Simulation summary

Task: estimate the HSE06-D3(BJ)//r2SCAN+rVV10 result for the etch step (*O)3SiF + H2O(g) + H2O(g) → (*O)2SiF(OH) + *OH + H2O(g) (H2O breaking the Si-O back bond, with a second H2O as the proton's relay) on α-cristobalite SiO$_2$(101) at a single-silanol coverage of 4.9 groups/nm² (cell area 1.63 nm²) (remark: r2SCAN+rVV10 missed its lab check on barriers; a better way to the gas may need less).
Answer: overall barrier (largest rise from any state to a later one, desorption included) 1.49 eV

Q: What does BEEF-vdW on rescaled rev-vdW-DF2 geometries give for N diffusion into the Mo(111) surface (N areal density 1.9 nm⁻², initial state: most stable surface site, final state: most stable subsurface site no deeper than 2.15 Å)?
A: The overall barrier (without zero-point energy) is 3.05 eV.